Simulation summary

LDA run on GaSc3AlN5 [P1] (remark: doubtful: it includes the strain energy of another functional's geometry) finished: energy of mixing from GaAl4N5 and GaSc4N5 in the I-4 structure = 33.80 meV/atom